{"compound": "Al9Cu2Pt4", "space_group": "P-1, no. 2", "system": "neutral Cu on the Pt site (CuPt) (next to 8 Al, 1 Cu and 2 Pt), 30 atoms/cell", "method": "r²SCAN+SOC", "D(E) averaged from about 0.4 eV below to about 0.4 eV above E_F [states/eV per atom]": 0.205}
{"compound": "Al2RhLa", "space_group": "Cmcm, no. 63", "method": "r²SCAN+SOC", "D(E) averaged from about 0.2 eV below to about 0.2 eV above E_F [states/eV per atom]": 0.557}
{"compound": "PtSn2S6", "space_group": "R-3, no. 148", "system": "nanosheet, layer number N = 1", "method": "r²SCAN+rVV10", "remark": "doubtful: it includes the strain energy of another functional's geometry", "ΔE_f [eV atom⁻¹]": -0.54}
{"compound": "TlPO3", "space_group": "P21/c, no. 14", "method": "HSE06 hybrid DFT", "mean atomic volume [Å3/atom]": 17.3}
{"compound": "Al3MoW2N6", "space_group": "P3m1, no. 156", "system": "neutral W vacancy (VW) (site 1 of 2), 48 atoms/cell", "method": "r2SCAN meta-GGA", "remark": "doubtful: the cells may differ in a second way, such as a distortion that only some of them made, so their differences needn't come from the stated change", "D(E) averaged from about 0.4 eV below to about 0.4 eV above E_F [states/eV per atom]": 0.310, "electron spin polarization in an energy window around E_F [%]": -13.86, "net μ_spin per cell [μ_B]": 1.706, "highest spin moment of any atom [μ_B]": 0.340}
{"compound": "WNbTiN3", "space_group": "P-6, no. 174", "system": "neutral interstitial O (O_i), 36-atom supercell, referenced to the pure elements", "method": "GGA-PBEsol", "ΔE_f [eV]": 4.10}
{"compound": "FeMoV6", "space_group": "Pm-3, no. 200", "system": "neutral Mo vacancy (Vac_Mo), 32-atom supercell, referenced to the pure elements", "method": "r2SCAN meta-GGA", "ΔE_f [eV]": 2.63}
{"compound": "rock-salt CeO", "method": "r2SCAN meta-GGA", "ΔE_f [eV atom⁻¹]": -3.06}
{"compound": "cubic perovskite FeKF3", "system": "Sr-on-K substitution (SrK), 1 out of 8", "method": "r²SCAN+rVV10", "electron spin polarization in an energy window around E_F [%]": -99.67, "net μ_spin per cell [μ_B]": 31, "highest spin moment of any atom [μ_B]": 3.475}
{"compound": "Cu4AuU", "space_group": "F-43m, no. 216", "method": "mTASK", "remark": "not the ground state", "D(E) averaged from about 0.4 eV below to about 0.4 eV above E_F [states/eV per atom]": 0.914, "electron spin polarization in an energy window around E_F [%]": 54.44, "highest spin moment of any atom [μ_B]": 2.262}
{"compound": "In2PtCa8", "space_group": "P-1, no. 2", "method": "r2SCAN meta-GGA", "lattice parameter along the a axis [Å]": 5.422, "unit-cell edge length b [Å]": 7.213, "unit-cell edge length c [Å]": 9.750}
{"compound": "Ta4Nb2TiC7", "space_group": "Cm", "method": "DFT-LDA", "D(E) averaged from about 0.4 eV below to about 0.4 eV above E_F [states/eV per atom]": 0.352}
{"compound": "Ni5Cr", "space_group": "Amm2, no. 38", "method": "BEEF-vdW", "remark": "doubtful: it includes the strain energy of another functional's geometry", "ΔE_f [eV atom⁻¹]": 0.07}
{"compound": "MnNa2H6", "space_group": "Fm-3m, no. 225", "method": "SevenNet-0 (machine-learned potential)", "ΔE_f [eV atom⁻¹]": -0.08}
{"compound": "Ga5FeZr", "space_group": "P4/mmm, no. 123", "system": "neutral Fe vacancy (VFe), 28-atom supercell, referenced to the pure elements", "method": "r²SCAN+rVV10", "ΔE_f [eV]": 0.39}
{"compound": "NiPt8(100) surface", "space_group": "I4/mmm, no. 139", "system": "4.1 Å thin film", "method": "PBEsol+SOC", "remark": "doubtful", "D(E) averaged from about 0.2 eV below to about 0.2 eV above E_F [states/eV per atom]": 1.983, "highest spin moment of any atom [μ_B]": 0.501, "magnitude of the largest atomic orbital magnetic moment [μ_B]": 0.039}
{"compound": "Zn4YMg", "space_group": "P6/mmm, no. 191", "system": "neutral Y vacancy (VY), 36 atoms/cell", "method": "HISS", "D(E) averaged from about 0.4 eV below to about 0.4 eV above E_F [states/eV per atom]": 0.384}
{"compound": "Ni2Cu", "space_group": "C2/c", "system": "(001) surface, 10.1 Å film", "method": "r2SCAN meta-GGA", "mean NN distance [Å]": 2.439, "vertical distance between the film's topmost and bottommost nuclei [Å]": 8.222, "shortest nearest-neighbor distance [Å]": 2.419}
{"compound": "Cr2TeO6(001) surface", "space_group": "P42/mnm, no. 136", "system": "4.6 Å thin film", "method": "r2SCAN meta-GGA", "electron affinity (EA) [eV]": 3.83}
{"compound": "Mn2CrC(110) surface", "space_group": "Cmcm, no. 63", "system": "7.6 Å thin film", "method": "r2SCAN meta-GGA", "remark": "doubtful", "net magnetic moment μ [μB/atom]": 0.89}
{"compound": "ZrSc6Se8", "space_group": "I4/mmm, no. 139", "system": "S-on-Se substitution (SSe) (6-fold site), 1 out of 16", "method": "r2SCAN meta-GGA", "substitution energy E_sub [eV]": -0.74}
{"compound": "V4Pd4AgAu3", "space_group": "C2", "method": "WC", "remark": "doubtful: it includes the strain energy of another functional's geometry", "excess enthalpy over a mechanical mixture of C2/c VPdAu and C2/c VPdAg [meV/atom]": -3.572}
{"compound": "Ru2LaB2(010) surface", "space_group": "Fddd, no. 70", "system": "6.8 Å thin film", "method": "HSE06 hybrid DFT", "work function φ [eV]": 3.94}
{"compound": "Pt2HfS3Se3", "system": "Te-on-S substitution (TeS) (site 2 of 3) in a sheet, 1 out of 9", "method": "r2SCAN meta-GGA", "lattice parameter along the a axis [Å]": 3.674, "unit-cell edge length b [Å]": 18.41, "vertical height h between the lowest and highest atoms [Å]": 3.295, "⟨d_NN⟩ (dopant site, 3-fold coordination) [Å]": 2.628, "relative change in area per atom [%]": 1.139}
{"compound": "InIr2Ti", "space_group": "I4/mmm, no. 139", "system": "neutral interstitial N (N_i), 32-atom supercell, referenced to the pure elements", "method": "GGA-PBEsol", "ΔE_f [eV]": 1.53}
{"compound": "CuAgSc4", "space_group": "P4/mmm, no. 123", "method": "r2SCAN meta-GGA", "mean atomic volume [Å3/atom]": 20.7}
{"compound": "Bi4As2Se3", "space_group": "P-3m1, no. 164", "system": "Ge-on-As substitution (GeAs), 1 out of 8", "method": "optB88-vdW", "remark": "doubtful: it includes the strain energy of another functional's geometry", "substitution energy E_sub [eV]": 0.96}
{"compound": "MgPt4NiPd3", "space_group": "Fmm2", "method": "MACE-MPA-0 (machine-learned potential)", "mean atomic volume [Å3/atom]": 15.1}
{"compound": "HfTa2N", "space_group": "P4/nmm", "system": "Zr substituting for Hf, 1 in 8", "method": "PET-OMat-S (machine-learned potential)", "substitution energy E_sub [eV]": -0.08}
{"compound": "MgSe2(100) surface", "space_group": "C2/m, no. 12", "system": "9.2 Å thin film", "method": "DFT-LDA", "remark": "doubtful", "work function φ [eV]": 5.48}
{"compound": "Y2CaSe4", "space_group": "P2/m, no. 10", "system": "As-on-Se substitution (AsSe) (4-fold site), 1 out of 16", "method": "HSE06 hybrid DFT", "calculated maximum gap around the Fermi energy [eV]": 0.986, "calculated energy gap between occupied and unoccupied states [eV]": 0.986, "net μ_spin per cell [μ_B]": 1, "highest spin moment of any atom [μ_B]": 0.522}
{"compound": "BiLaO4", "space_group": "P21/c, no. 14", "system": "S-on-O substitution (SO) (site 4 of 4), 1 out of 16", "method": "GGA-PBEsol", "substitution energy E_sub [eV]": 2.26}